DFT results

Crystal & Symmetry & Case & Functional & Remark & Result \\
\hline
Na2TlAs & P21/m & - & optB86b-vdW & doubtful: it includes the strain energy of another functional's geometry & E_form -0.31 eV/atom \\
HfZr4MoN6 & Pm & neutral N vacancy (V_{N}) (next to 1 Hf and 5 Zr), supercell of 24 atoms & HSE12s & - & N(E) within ~0.4 eV of E_F 0.328 states/eV per atom \\
tau-manganese aluminum & P4/mmm & Zn-for-Mn substitution (Zn_{Mn}), on 1 of 16 sublattice sites & HSE06 & doubtful & energy of substitution 0.23 eV \\
SrPd4Bi2 & I4/mcm & - & r2SCAN & - & N(E) within ~0.4 eV of E_F 0.484 states/eV per atom \\
CuHg2BSe4 & I-4 & Al substituting for B, 1 in 5 & PBEsol+D3(BJ) & doubtful: it includes the strain energy of another functional's geometry & energy of substitution -1.64 eV \\
CsMnTe2 & P-1 & Cd-for-Mn substitution (Cd_{Mn}), on 1 of 8 sublattice sites & PET-OMat-S (machine-learned potential) & - & energy of substitution 0.03 eV \\
MgCdZnSe3 & Imm2 & Fe-for-Zn substitution (Fe_{Zn}), on 1 of 5 sublattice sites & N12 & doubtful & calculated max. energy gap near E_F 0.713 eV \\
Au5Al & - & (10-10) film, about 13 Å thick ({11-20} on the underlying hexagonal axes), with Cu for the outermost Au & HSE06 & - & work function Φ 4.55 eV \\
KLiS & P63/mmc & (11-20) face, 4.2 Å thick film & r2SCAN+D3(BJ)-ATM & - & surface formation energy 0.56 J/m² \\
Y3Bi2S & P-3m1 & (10-10) face, 14.6 Å thick film & PBEsol & - & work function Φ 3.45 eV \\
Zr2Ti2VC5 & R-3m & - & PBEsol & - & N(E) within ~0.4 eV of E_F 0.267 states/eV per atom \\
Ca2IrZn6 & P-3m1 & (0001) face, 17.9 Å thick film & PBEsol & - & work function Φ 4.18 eV \\